Compound, Space group, System, Method, Remark, Result
tetragonal GaAl2PAs2, No. 119, -, PBEsol+D3, doubtful, me* 0.33 m_e
HfZr3N, Pm-3m, -, r²SCAN, -, compression modulus 142 GPa
orthorhombic TiSnGe2O8, No. 44, -, r²SCAN, without LO-TO splitting, maximum zone-center phonon frequency (no LO-TO splitting) 830 cm⁻¹
tetragonal Cs2SrSnTe4, No. 121, -, PBEsol, -, orientationally averaged effective hole mass (harmonic average) 0.543 m_e; shear modulus (VRH average) 4.64 GPa; Young's modulus (Voigt–Reuss–Hill average) 12.61 GPa; elastic constant C11 26.97 GPa; elastic constant C12 5.24 GPa
trigonal InGeS3, No. 162, -, rVV10, without LO-TO splitting, maximum zone-center phonon frequency (no LO-TO splitting) 362 cm⁻¹
orthorhombic CuIrGeS4, No. 74, -, SOGGA, -, calculated electronic band gap 0.6 eV
orthorhombic ordered In0.75Al0.25As, No. 38, -, PBEsol, -, "lowest optical phonon frequency at Γ (imaginary shown as negative) 40.73 cm⁻¹; lattice thermal conductivity at room temperature, averaged over x, y and z 13.94 W m-1 K-1; Tr(κL)/3 at room temperature with zero isotopic mass variance 13.96 W m-1 K-1"
trigonal CsRb2Cl3, No. 164, -, N12, -, elastic constant C33 22.70 GPa; elastic constant C44 10.12 GPa; Poisson's ratio (Voigt–Reuss–Hill average) 0.269; polycrystalline longitudinal elastic wave velocity vl 2.835 km/s; shear sound speed (polycrystalline) 1.593 km/s; ΘD (elastic) 156.6 K
MgV2S6, C2/m, +3% biaxial strain in the (001) plane, PBEsol, -, lowest optical phonon frequency at Γ (imaginary shown as negative) 68.62 cm⁻¹
rhombohedral Ba2PI, No. 166, -, HSE06, -, calculated electronic band gap 1.9 eV
V2PdCu, P4/mmm, -, LDA, -, calculated electronic band gap 0.0 eV
rhombohedral Ba3NiO4, No. 167, -2.4% [11-20] uniaxial strain, r2SCAN+rVV10, -, maximum local spin moment 1.368 Bohr magnetons
rhombohedral GaAl5N5Sb, No. 146, -, r2SCAN+D3(BJ), -, calculated electronic band gap 1.4 eV
MgCrO4, I41/amd, -, mBEEF, -, me* 1.65 m_e
rhombohedral Se, No. 148, under 2 GPa pressure, vdW-DF3-opt2, -, lowest optical phonon frequency at Γ (imaginary shown as negative) 95.45 cm⁻¹
LaZrCo2Sn2, P-3m1, -, HSE06, -, formation energy -0.4 eV per atom